Ta3PdSi3 in C2/m by DFT-r2SCAN (remark: doubtful: the average over energy may be far from the value at the Fermi level itself, and can even change the other way) -> N(E) within ~0.4 eV of E_F 0.382 states/eV per atom